First-principles data

compound  case  theory  remark  mean optical permittivity
charge-compensated Ba-doped tetragonal Hf0.5Zr0.5O2 (P42/nmc) with Ba on 3.12% of cation sites and vacancies on 1.56% of O sites  coherent with the (111) plane of the polar phase at -1% biaxial strain, in its own most stable orientation, one SQS supercell (Zr16Hf15BaO63)  r²SCAN  not checked against measurements; the tetragonal cell is distorted, and is tetragonal only on average  4.87
Ti-doped tetragonal ZrO2 (P42/nmc) with 12.5% of the cation sites substituted  coherent with the (111) plane of the polar phase at 0% biaxial strain, in its own most stable orientation, one SQS supercell (Zr28Ti4O64)  r2SCAN+rVV10  not checked against measurements; the tetragonal cell is distorted, and is tetragonal only on average  5.21
tetragonal (P42/nmc) HfO2 with Y on 12.5% of the cation sites and compensating vacancies on 3.12% of the O sites, with the dopants clustered on neighbouring sites  relaxed lattice, Hf28Y4O62 simulation cell  r²SCAN  not checked against measurements; the tetragonal cell is distorted, and is tetragonal only on average; the cell is held, and may deform if free  4.59
tetragonal (P42/nmc) Hf0.5Zr0.5O2 with Mg on 9.38% of the cation sites and compensating vacancies on 4.69% of the O sites  stress-free, one quasi-random Zr15Hf14Mg3O61 cell  r2SCAN+rVV10  not checked against measurements  4.74
vacancy-compensated N-doped Hf0.5Zr0.5O2 (monoclinic, P21/c) with 9.38% N on anion sites and 4.69% vacancies on O sites  stress-free, Hf16Zr16O55N6 SQS supercell, one configuration  LDA  not checked against measurements  5.39
charge-compensated Dy-doped tetragonal ZrO2 (P42/nmc) with Dy on 6.25% of cation sites and vacancies on 1.56% of O sites  stress-free, Zr30Dy2O63 SQS supercell, one configuration  HSE06  not checked against measurements  4.68
tetragonal (P42/nmc) HfO2 with Sc on 3.12% of the cation sites and H on 1.56% of the anion sites  stress-free, one quasi-random Hf31ScO63H cell  HSE06  not checked against measurements  4.47
polar orthorhombic (Pca21) HfO2 with Y on 6.25% of the cation sites, Ti on 3.12% of the cation sites and compensating vacancies on 1.56% of the O sites  stress-free, one quasi-random Hf29Y2TiO63 cell  r²SCAN  not checked against measurements  4.69
ZrO2 with the monoclinic P21/c structure and 6.25% cationic substitution by Si  stress-free, Zr30Si2O64 SQS supercell, one configuration  PBEsol  not checked against measurements  5.17
charge-compensated Al-doped tetragonal HfO2 (P42/nmc) with Al on 6.25% of cation sites and vacancies on 1.56% of O sites  coherent with the (001) plane of the polar phase at +1% biaxial strain, in its own most stable orientation, one SQS supercell (Hf30Al2O63)  r²SCAN  not checked against measurements; the tetragonal cell is distorted, and is tetragonal only on average  4.57
P42/nmc tetragonal Hf0.5Zr0.5O2 containing 6.25% gadolinium and 6.25% tantalum on the metal sites  stress-free, Hf14Zr14Gd2Ta2O64 SQS supercell, one configuration  LDA  not checked against measurements  5.41
tetragonal (P42/nmc) ZrO2 with Ba on 3.12% of the cation sites and compensating vacancies on 1.56% of the O sites  clamped to the polar phase's (001) plane at -2% biaxial strain, in its own lowest orientation, one quasi-random Zr31BaO63 cell  r²SCAN  not checked against measurements; the tetragonal cell is distorted, and is tetragonal only on average  5.02
polar orthorhombic (Pca2_1) Hf0.5Zr0.5O2, Gd on 3.12% of cation sites, Ga on 3.12% of cation sites, compensating O vacancies on 1.56% of O sites  stress-free, Hf15Zr15GdGaO63 SQS supercell, one configuration  PBEsol  not checked against measurements  5.26
polar orthorhombic (Pca21) Hf0.5Zr0.5O2 with Ge on 6.25% of the cation sites  stress-free, one quasi-random Hf15Zr15Ge2O64 cell  r2SCAN+rVV10  not checked against measurements  4.85
polar orthorhombic ZrO2 (space group 29) with cation-site Bi at 6.25% and compensating O vacancies on 1.56% of the O sublattice  stress-free, Zr30Bi2O63 SQS supercell, one configuration  LDA  not checked against measurements  5.61
charge-compensated Mg-doped tetragonal Hf0.5Zr0.5O2 (P42/nmc) with Mg on 3.12% of cation sites and vacancies on 1.56% of O sites  coherent with the (111) plane of the polar phase at +3% biaxial strain, in its own most stable orientation, one SQS supercell (Zr16Hf15MgO63)  r²SCAN  not checked against measurements; the tetragonal cell is distorted, and is tetragonal only on average  4.76
polar orthorhombic HfO2 (space group 29) with cation-site Ga at 18.8% and compensating O vacancies on 4.69% of the O sublattice  stress-free, Hf26Ga6O61 SQS supercell, one configuration  PBEsol  not checked against measurements  4.96
tetragonal (P42/nmc) HfO2 with Te on 12.5% of the cation sites  stress-free, one quasi-random Hf28Te4O64 cell  LDA  not checked against measurements; the tetragonal cell is distorted, and is tetragonal only on average  5.42
Ni-doped m-HfO2 (P21/c), 9.38 cat% Ni, with 4.69% compensating O vacancies  stress-free, Hf29Ni3O61 SQS supercell, one configuration  HSE06  not checked against measurements; an electronic state is unsure  4.17
Ce-doped tetragonal Hf0.5Zr0.5O2 (P42/nmc) with 12.5% of the cation sites substituted  coherent with the (111) plane of the polar phase at -2% biaxial strain, in its own most stable orientation, one SQS supercell (Hf14Zr14Ce4O64)  LDA  not checked against measurements  5.76
tetragonal (P42/nmc) HfO2 with Cr on 18.8% of the cation sites and compensating vacancies on 4.69% of the O sites  stress-free, one quasi-random Hf26Cr6O61 cell  LDA  not checked against measurements; the tetragonal cell is distorted, and is tetragonal only on average  5.64
Ga,Sc-codoped t-ZrO2 (P42/nmc) with 3.12% Ga and 3.12% Sc on the cation sublattice and 1.56% of O sites vacant for charge compensation  stress-free, Zr30GaScO63 SQS supercell, one configuration  r²SCAN  not checked against measurements  5.02
Ce-substituted Pca2₁ HfO2, 25% of cation sites  stress-free, Hf24Ce8O64 SQS supercell, one configuration  r²SCAN  not checked against measurements  5.28
niobium- and nitrogen-doped tetragonal Hf0.5Zr0.5O2 (space group P42/nmc) with Nb on 6.25% of the cation sites and N on 3.12% of the anion sites  stress-free, Hf15Zr15Nb2O62N2 SQS supercell, one configuration  LDA  not checked against measurements  5.62
charge-compensated Yb-doped tetragonal ZrO2 (P42/nmc) with Yb on 6.25% of cation sites and vacancies on 1.56% of O sites  stress-free, Zr30Yb2O63 SQS supercell, one configuration  r2SCAN+rVV10  not checked against measurements  5.04
P42/nmc tetragonal ZrO2 containing 6.25% yttrium and 6.25% niobium on the metal sites  stress-free, Zr28Y2Nb2O64 SQS supercell, one configuration  HSE06  not checked against measurements  4.73
tetragonal (P42/nmc) ZrO2 with uncompensated vacancies on 1.56% of the O sites  clamped to the polar phase's (001) plane at +2% biaxial strain, in its own lowest orientation, Zr32O63 cell  r²SCAN  not checked against measurements; the tetragonal cell is distorted, and is tetragonal only on average  4.97
charge-compensated Sr-doped tetragonal ZrO2 (P42/nmc) with Sr on 6.25% of cation sites and vacancies on 3.12% of O sites  coherent with the (111) plane of the polar phase at -2% biaxial strain, in its own most stable orientation, one SQS supercell (Zr30Sr2O62)  PBEsol  not checked against measurements; the tetragonal cell is distorted, and is tetragonal only on average  5.41
Si-doped tetragonal ZrO2 (P42/nmc) with 6.25% of the cation sites substituted  coherent with the (001) plane of the polar phase at -2% biaxial strain, in its own most stable orientation, one SQS supercell (Zr30Si2O64)  r2SCAN+rVV10  not checked against measurements  4.98
Ba-Nb co-doped m-ZrO2 (P21/c), 3.12 cat% Ba and 6.25 cat% Nb  stress-free, Zr29Nb2BaO64 SQS supercell, one configuration  r2SCAN+rVV10  not checked against measurements  5.01
monoclinic (P21/c) HfO2 with Al on 6.25% and Y on 6.25% of cation sites and compensating vacancies on 3.12% of O sites  stress-free, Hf28Al2Y2O62 SQS supercell, one configuration  r²SCAN  not checked against measurements  4.37
Al,Ce-codoped t-HfO2 (P42/nmc) with 12.5% Al and 6.25% Ce on the cation sublattice and 3.12% of O sites vacant for charge compensation  stress-free, Hf26Al4Ce2O62 SQS supercell, one configuration  HSE06  not checked against measurements; the tetragonal cell is distorted, and is tetragonal only on average  4.27